With r2SCAN meta-GGA, we obtain for CaBi2SnO8 in Cmmm (at 300 K) a median mean free path of heat-carrying phonons of 54 nm, a median phonon group velocity (heat-carrying modes) of 3.0 km/s and a median lifetime of heat-carrying phonons of 17 ps.

Calculations on electrons in CaBi2O4 in C2/m with HSE06 with spin–orbit coupling yield a S at carrier concentration 1e+18 cm⁻³ and T = 300 K of -428 uV/K, a S at carrier concentration 1e+19 cm⁻³ and T = 300 K of -235 uV/K and a S at carrier concentration 1e+20 cm⁻³ and T = 300 K of -81 uV/K.

With r2SCAN+rVV10, we obtain for SiTeTh in I4/mmm a distance between nearest silicon atoms of 2.94 Å, a NN Th–Si separation of 3.05 Å and a NN Th–Te separation of 3.20 Å.

With r2SCAN+rVV10 and r2SCAN, we obtain for RbDy2CuSe4 in Cmcm a conduction-band Fröhlich electron–phonon coupling constant of 1.81, an electron polaron stabilization energy of 41 meV, a polaron effective mass m*p (electron) of 0.94 m₀, a Fröhlich α (holes) of 1.72, a h⁺ polaron binding energy of 39 meV and a hole polaron effective mass of 0.85 m₀.

With HSE06 hybrid DFT, we obtain for TbIr3B2 in P6/mmm an intrinsic carrier concentration at 300 K of 2.1e+21 cm⁻³, an intrinsic carrier concentration at 600 K of 2.1e+21 cm⁻³ and an intrinsic carrier concentration at 900 K of 2.2e+21 cm⁻³.

Calculations on NbO8Sb3 in Pc with r2SCAN meta-GGA yield a square root of the a-axis mean-square displacement of O at 298 K of 0.093 Å, an rms displacement of O along the b axis at 298 K of 0.081 Å and an rms displacement of O along c at 298 K of 0.087 Å.

With r2SCAN meta-GGA, we obtain for Ba4F2O3 in C2/m a phonon contribution to the Helmholtz free energy (T = 50 K) of 31 meV/atom, a phonon contribution to the Helmholtz free energy (T = 100 K) of 27 meV/atom, a phonon contribution to the Helmholtz free energy (T = 200 K) of 6 meV/atom, a phonon contribution to the Helmholtz free energy (T = 298 K) of -25 meV/atom, a phonon contribution to the Helmholtz free energy (T = 600 K) of -162 meV/atom and a phonon contribution to the Helmholtz free energy (T = 1000 K) of -404 meV/atom.

With HSE06 with spin–orbit coupling, we obtain for Zr3Ni4Ge4 in Immm an intrinsic Scc(300 K) of -66 uV/K, an intrinsic Scc(600 K) of -76 uV/K and an intrinsic Scc(900 K) of -69 uV/K.